HSE06 on r²SCAN geometries predicts that an O atom (bonded to 2 In and 2 Zn; 3.20 Å from the defect) at an O vacancy holding one H (charge -1; as H on metal; the missing O was bonded to 1 In and 2 Zn; nearest metals Zn at 1.9 Å, Zn at 2.2 Å, In at 2.4 Å, In at 2.8 Å and Zn at 3.1 Å) in a-In–Ga–Zn–O with cation ratio In:Ga:Zn = 2:1:3 (remark: such values missed their lab check; a learned potential made the glass; it may ionize in a larger cell; metals trap two of the electrons, and in HSE06 such forms are almost never as stable as charge +1) has a NQCC C_Q for ¹⁷O of 3.95 MHz.
LAK on r²SCAN geometries gives an O atom (bonded to 2 In and 2 Zn; 3.37 Å from the defect) at an O vacancy holding two H (charge +2; as one H on metal and a hydroxyl; the missing O was bonded to 4 Zn; nearest metals Zn at 2.0 Å, Zn at 2.3 Å, Zn at 2.3 Å, Zn at 2.3 Å and Zn at 3.5 Å) in amorphous In-Ga-Zn oxide (In:Ga:Zn = 1:1:4) (remark: such values missed their lab check; a learned potential made the glass) a NQCC C_Q for ¹⁷O of -1.99 MHz.
HSE06 on r²SCAN geometries predicts that an O atom (neighbours Zn at 1.92 Å (which has 4 O), Zn at 1.96 Å (3 O), In at 2.17 Å (5 O), In at 2.29 Å (6 O); 3.41 Å from the defect) at an O vacancy holding one H (charge -1; as H on metal; the missing O was bonded to 1 In, 1 Ga and 2 Zn; nearest metals Zn at 1.9 Å, Zn at 1.9 Å, In at 2.5 Å, Ga at 2.9 Å and In at 3.4 Å) in a-In–Ga–Zn–O with cation ratio In:Ga:Zn = 1:1:2 (remark: such values missed their lab check; a learned potential made the glass; it may ionize in a larger cell; metals trap two of the electrons, and in HSE06 such forms are almost never as stable as charge +1; includes a lasting rearrangement of the glass) has a NQCC C_Q for ¹⁷O of 2.27 MHz and an asymmetry parameter η of the electric field gradient tensor of 0.24.
r²SCAN with semicore states gives an O atom (bonded to 4 Ga at 1.86 to 2.23 Å) in Ga$_2$O$_3$ in the amorphous phase (defect-free, quenched sample 1) (remark: such values missed their lab check; a learned potential made the glass) a NQCC C_Q for ¹⁷O of 4.79 MHz.